Simulation summary

Crystal	Space group	System	Theory	Result
YZn2Sn2	Cmcm	(001) surface, 6.5 Å film	PBEsol	average nearest-neighbor distance ⟨d_NN⟩ 2.830 Å; slab thickness between the outermost nuclei 4.768 Å; shortest interatomic contact 2.547 Å
PdNiZnIn	F-43m	(110) surface, 10.9 Å film	r²SCAN	E_vac − E_F 4.60 eV
PdNi5	P-6m2	(11-20) surface, 5.1 Å film	EAM (force field)	surface energy per unit area 1.85 J m⁻²
Pd5AuAs	P4/mmm	-	rMS-RPBEl	electronic DOS in a window of about ±0.4 eV centered on the Fermi energy 0.573 states/eV per atom